First-principles data

Q: What does DFT-r2SCAN give for Ni3P-type Ta₃Ge?
A: The heat of formation is -0.31 eV/atom.

Task: estimate the r2SCAN+rVV10 result for trigonal RhIn₃₆Te₁₇Se₁₈ (#156).
Answer: heat of formation -0.49 eV/atom

Task: estimate the r2SCAN+rVV10 result for TlLaZrO4 (P4/nmm).
Answer: heat of formation -3.09 eV/atom

Q: What does DFT-r2SCAN give for orthorhombic Ga₄Ca₃ (#71)?
A: The heat of formation is -0.55 eV/atom.

In experiments on Y2O3 (Ia-3), the formation enthalpy is -3.9494 eV/atom (298 K).
Q: What does r2SCAN+U+rVV10 give for cubic Y₂O₃ (#206)?
A: The heat of formation is -3.95 eV/atom.

Task: estimate the DFT-r2SCAN result for monoclinic CdSr₂TeO₆ (#14).
Answer: heat of formation -2.17 eV/atom

Q: What does DFT-r2SCAN give for orthorhombic IrLa₃O₇ (#63)?
A: The heat of formation is -2.86 eV/atom.

Task: estimate the r2SCAN+rVV10 result for K3SbS3 (P213).
Answer: heat of formation -1.17 eV/atom